DFT results

With DFT (r2SCAN), we obtain for an O atom (bonded to 2 In and 2 Ga at 1.88 to 2.24 Å) in amorphous InGaZnO4 of low density (5.53 g/cm³) (defect-free, quenched sample 8) (remark: such values missed their lab check; a learned potential made the glass) a quadrupole coupling C_Q of ¹⁷O of 2.56 MHz and a field-gradient asymmetry η of 0.86.